r²SCAN gives Sr2Zn3As2O2 (No. 139) a size of the As NMR quadrupolar coupling C_Q of 16.5 MHz, a frequency of the uppermost As NQR line of 8.25 MHz, a zz component of the O electric-field-gradient tensor in its principal axis system of 6.15 ×10²¹ V/m², a (V_xx − V_yy)/V_zz at the O site of 0.54, a size of the O NMR quadrupolar coupling C_Q of 3.81 MHz and a frequency of the uppermost O NQR line of 1.09 MHz.
r²SCAN predicts that TaNb2W2Mo4 (No. 12) has a size of the Nb NMR quadrupolar coupling C_Q of 25.1 MHz, a frequency of the uppermost Nb NQR line of 4.15 MHz, a zz component of the W electric-field-gradient tensor in its principal axis system of -2.96 ×10²¹ V/m² and a (V_xx − V_yy)/V_zz at the W site of 0.58.
r²SCAN predicts that CaPt2O4 (No. 131) has a size of the O NMR quadrupolar coupling C_Q of 6.20 MHz and a frequency of the uppermost O NQR line of 1.69 MHz.
r²SCAN predicts that Ca2NiCu3Sb4 (No. 115) has a size of the Ni NMR quadrupolar coupling C_Q of 1.94 MHz and a frequency of the uppermost Ni NQR line of 0.969 MHz.